SnCs3PSe7 [P-1]
functional: PBE0
theoretical widest gap in the density of states around E_F: 3.059 eV
theoretical energy gap between occupied and unoccupied states: 3.059 eV
measured: band gap 2.09 eV (triclinic)

orthorhombic BeSiN2 [Pna21], (010) surface, 11.5 Å film
functional: DFT-HSE06
theoretical band gap: 4.81 eV

Bi2Pt (110) [Pnnm], slab thickness = 8.6 Å
functional: vdW-DF-cx
remark: doubtful
near-Fermi-level density of states (DOS, window half-width ≈ 0.2 eV): 0.492 states/eV per atom

CaIrNiP2 [I-4m2], (100) surface, 7.9 Å film
functional: DFT (LDA)
near-Fermi-level density of states (DOS, window half-width ≈ 0.2 eV): 0.443 states/eV per atom

GaNa2BO4 [I-4]
functional: MACE-MPA-0 (machine-learned potential)
c44: 72.39 GPa
maximum zone-centre vibrational frequency of the computational cell: 815.9 cm^-1
Hill-averaged Poisson ratio: 0.281
aggregate compressional wave velocity V_P: 6.621 km s⁻¹
v_t (polycrystal): 3.651 km s⁻¹
Debye temperature from elastic constants: 543.2 K

K2MgH3F [Immm], (100) surface, 9.9 Å film
functional: DFT (LDA)
E_vac − E_CBM: 0.98 eV

VMoO5 [P4/n], Zr substituting for Mo, 1 in 4
functional: PBEsol+DMFT
remark: doubtful: differences from other cells or methods may come from unequal k-meshes, smearings or other settings
maximum dynamically screened moment of a d shell in the paramagnetic state: 0.253 μ_B
largest instantaneous d-shell magnetic moment: 1.510 μ_B

SnAt2 [C2/m]
functional: r²SCAN+rVV10
electron effective mass: 0.20 m0

Y4RuIr2 [R-3m], neutral Y-on-Ru antisite, 28-atom cell
functional: vdW-DF
near-Fermi-level density of states (DOS, window half-width ≈ 0.4 eV): 0.591 states/eV per atom

Ni5Ge [Cmmm], (100) surface, 3.5 Å film
functional: SevenNet-0 (machine-learned potential)
surface energy per unit area: 1.80 J/m²

CsGeSbBr6 [P312]
functional: DFT-r2SCAN
average volume per atom: 41.5 A^3/atom

In6P2As3Sb (110) [P2/m], slab thickness = 3.4 Å
functional: DFT (LDA)
remark: doubtful: it includes the strain energy of another functional's geometry
surface energy per unit area: 0.81 J/m²

GaCu2Y2 [Immm]
functional: BEEF-vdW
theoretical band gap: 0.00 eV

Pd5Cu2Sb [C2/m], neutral Sb vacancy, 32-atom cell
functional: DFT-r2SCAN
remark: doubtful: the average over energy may be far from the value at the Fermi level itself, and can even change the other way
near-Fermi-level density of states (DOS, window half-width ≈ 0.4 eV): 0.636 states/eV per atom

Cr2Ti3NbN6 [P3m1], neutral O interstitial, 48-atom cell, from the pure elements
functional: OFR2
remark: doubtful: it includes the strain energy of another functional's geometry
defect formation energy: 1.93 eV

Zr2Si [I4/mcm], Sn substituting for Zr, 1 in 16
functional: r²SCAN+SOC
near-Fermi-level density of states (DOS, window half-width ≈ 0.4 eV): 0.525 states/eV per atom